Computed values

## clean W(110), H2 adsorbed on a full inhibitor layer of hexafluoroacetylacetone (enol) (bound by Hhfac → C5HO2F6* + ½ H2; 2.0 per nm²), 1.48 nm² cell
r2SCAN+rVV10 results
remark: this method missed its lab check on layers' densities and losses; the adsorbed molecule has a nearly broken bond
energy change on adsorption of the intact molecule (negative if bound): -0.66 eV

## clean Mo(110), MoOCl4 adsorbed on a full inhibitor layer of butanal (bound by butanal → C4H7O* + ½ H2; 5.9 per nm²), 1.54 nm² cell
rev-vdW-DF2//r2SCAN+rVV10 results
remark: not checked against measurements; the adsorbed precursor is ionized, so this holds only at about one per cell
energy change on adsorption of the intact molecule (negative if bound): -1.66 eV

## amorphous SiO2 with 4.1 OH/nm², trichloro(cyclopentadienyl)hafnium adsorbed on a full inhibitor layer of (dimethylamino)trimethylsilane (bound by SiMe3(NMe2) + H* → SiC3H9* + C2H7N; 2.8 per nm²), less one molecule per cell,, 1.45 nm² cell
ωB97M-V//r2SCAN+rVV10 results
remark: not checked against measurements; one patch of a glass that a learned potential made; the slab has a lower form
energy change on adsorption of the intact molecule (negative if bound): -0.84 eV

## a-Si3N4 with 4.3 NH2/nm² and 4.3 NH/nm², pyrrole adsorbed, 1.16 nm² cell
optB88-vdW//r2SCAN+rVV10 results
remark: not checked against measurements; one patch of a glass that a learned potential made; the slab has a lower form
energy change on adsorption of the intact molecule (negative if bound): -0.82 eV